Calculated properties

We ran PBEsol on the (010) surface of BaGa2As2 [P21/c] (19.7 Å film) and found that its γ_surf is 0.83 J/m². We ran revPBE+D3(BJ) on a (110) slab of orthorhombic Pb₂Cd₂CuAu [F222] (d_slab = 9.5 Å) (remark: doubtful: it includes the strain energy of another functional's geometry) and found that its γ_surf is 1.04 J/m². We ran PBEsol on the (010) surface of SnGeTe2 [Cm] (8.6 Å film) and found that its γ_surf is 0.32 J/m². When Pt4GeSi [C2/m] is calculated with r²SCAN+SOC, the electronic density of states near the Fermi level (within about 0.2 eV) is 0.251 states/eV per atom. We ran PBEsol on monoclinic Al₆Ga [C2/m] and found that its lattice constant a is 9.439 Å, its lattice parameter b is 2.859 Å, its c-axis lattice parameter is 8.559 Å, its calculated density is 3.345 g/cm³, its average distance from each atom to its closest neighbor is 2.837 Å and its ∠(a, c) of the conventional cell is 95.49 deg. We ran LDA (VWN) on a (110) slab of cubic Pd [Fm3̄m] (d_slab = 5.5 Å) (remark: doubtful: the average over energy may be far from the value at the Fermi level itself, and can even change the other way) and found that its electronic density of states near the Fermi level (within about 0.2 eV) is 2.285 states/eV per atom. When a (001) slab of monoclinic TiZrSi₄ [P2/c] (d_slab = 8.5 Å) is calculated with r2SCAN, the γ_surf is 2.03 J/m². When rhombohedral AlCoO₃ [R3̄] is calculated with PBEsol, the lattice constant a is 4.786 Å, the c-axis lattice parameter is 12.85 Å, the calculated density is 5.233 g/cm³, the average distance from each atom to its closest neighbor is 1.863 Å and the average distance from Co to its 6 nearest neighbors is 1.904 Å.